Within DFT (r2SCAN), BaGaGe (P6$_3$/mmc) is found to have a B$_0$ of 46 GPa. Within DFT (r2SCAN), Cs2V3O8 (P4bm) is found to have a B$_0$ of 43 GPa.